First-principles data

Compound & Space group & Case & Method & Result \\
\hline
InGaSe$_2$ (indium gallium selenide) & P$\bar{3}$m1 & +2.4% (0001) biaxial strain, out-of-plane dimension fixed & PBE+D3(BJ) & mean distance to the nearest neighbour 2.596 Å; shortest distance from Ga to its first shell of neighbours 2.549 Å; longest distance from Ga to its first shell of neighbours 2.635 Å \\
Fe3NiAs4 & Pm & on the lattice of Fe3NiP4 & DFT-PBEsol & mean distance to the nearest neighbour 2.217 Å; mean distance from the As site to its first shell of neighbours 2.332 Å \\
α-trisilicon tetranitride & - & -2.25% (0001) biaxial strain, out-of-plane dimension fixed & DFT-PBE & mean distance to the nearest neighbour 1.717 Å; shortest distance from Si to its first shell of neighbours 1.712 Å; longest distance from Si to its first shell of neighbours 1.740 Å \\
CdAl$_2$HfO$_6$ (cadmium aluminum hafnium oxide) & P$\bar{3}$m1 & +3% (0001) biaxial strain, out-of-plane dimension fixed & DFT-PBE & mean distance to the nearest neighbour 1.949 Å; shortest distance from Hf to its first shell of neighbours 2.172 Å; longest distance from Hf to its first shell of neighbours 2.321 Å \\
tungstic oxide & R$\bar{3}$c & in the unit cell of TeO$_3$ & DFT-PBE & mean distance to the nearest neighbour 1.908 Å; mean distance from the W site to its 6 nearest neighbours 1.908 Å \\
Zn4S3O & P3m1 & +2% biaxial strain in the (0001) plane, other dimensions held & DFT-PBEsol & mean distance to the nearest neighbour 2.207 Å; shortest distance from Zn to its first shell of neighbours 1.960 Å; longest distance from Zn to its first shell of neighbours 2.341 Å \\
LaBiLu$_2$O$_6$ (lanthanum bismuth lutetium oxide) & Pm & in the unit cell of LaYLu$_2$O$_6$ & DFT-PBE & mean distance to the nearest neighbour 2.265 Å; mean distance from the Bi site to its 7 nearest neighbours 2.439 Å \\
Si$_3$N$_2$P$_2$ & Pm & in the unit cell of Ge$_3$N$_2$P$_2$ & DFT-PBE & mean distance to the nearest neighbour 1.962 Å; mean distance from the Si site to its first shell of neighbours 2.046 Å \\
PbGe$_3$ (lead germanide) & P$\bar{4}$m2 & in the unit cell of SnGe$_3$ & DFT-PBEsol & mean distance to the nearest neighbour 2.516 Å; mean distance from the Pb site to its 4 nearest neighbours 2.643 Å \\
intermetallic FeCoNi & Imm2 & +2% uniaxial deformation along [100], cell otherwise fixed & DFT-PBEsol & mean distance to the nearest neighbour 2.473 Å; shortest distance from Co to its first shell of neighbours 2.480 Å; longest distance from Co to its first shell of neighbours 2.495 Å \\
tin(IV) oxide & - & 2D sheet, uniaxial strain ε$_{yy}$ = -1%, y in-plane and ⊥ shortest lattice vector & DFT-PBEsol & mean distance to the nearest neighbour 2.083 Å; height between the outermost atoms 2.018 Å; shortest distance from Sn to its first shell of neighbours 2.083 Å; longest distance from Sn to its first shell of neighbours 2.097 Å; transverse strain in the plane 0.293 % \\
intermetallic RuRh$_3$Co$_2$ & C2/m & +2.4% (001) biaxial strain, out-of-plane dimension fixed & DFT-PBEsol & mean distance to the nearest neighbour 2.604 Å; shortest distance from Ru to its first shell of neighbours 2.591 Å; longest distance from Ru to its first shell of neighbours 2.697 Å \\